Computed values

Calculations on the neutral point defect Ir_Y in Y2Ir3Ga (R-3m) (48 atoms per supercell) with OFR2 yield a density of states within about 0.4 eV of the Fermi energy of 0.667 states/eV per atom.
With LDA, we obtain for the neutral point defect v_Al in ZrRuAl (P31m) (27 atoms per supercell) a density of states within about 0.4 eV of the Fermi energy of 0.689 states/eV per atom.